formula & space group & case & theory & remark & eigenvalue of A(²⁹Si) closest to zero [MHz] & ²⁹Si A-tensor principal component of second-largest magnitude [MHz] & ²⁹Si principal hyperfine coupling constant of largest magnitude [MHz] \\
\hline
diamond cubic silicon & No. 227 & Ta$_{i}$, charge 0, spin 1/2, about C3v symmetry, nucleus: Si with 4 Si at 2.34 to 2.35 Å, 4.53 Å from the atom with the most spin, mean of 3 alike & HSE06 hybrid DFT & sensitive to the k-mesh; the isotropic part lacks core polarization & -16.0 & -16.0 & -17.7 \\
4H-silicon carbide & No. 186 & H$_{i}$–O$_{C}$, 4H polytype, charge 0, spin 1/2, on the quasi-cubic site of C, about C1 symmetry, nucleus: Si with 1 H at 1.55 Å and 3 C at 1.86 to 1.90 Å, 3.29 Å from the atom with the most spin & HSE06 hybrid DFT & this charge is never the stable one; the isotropic part lacks core polarization & -219 & -219 & -289 \\
beta-Si3N4 & P63/m & S on N's site, charge -2, spin 1/2, on the N site with 3 Si at a mean 1.74 Å, about C1 symmetry, nucleus: Si with 3 N at 1.80 to 1.87 Å, 1 S at 2.22 Å and 1 Si at 2.44 Å, 2.87 Å from the atom with the most spin & HSE06 hybrid DFT & this charge is never the stable one; the isotropic part lacks core polarization & -61.2 & -63.3 & -92.3 \\